monoclinic PuPb2I6 (C2/m) by r²SCAN+rVV10 -> net spin moment 0.7 μB per atom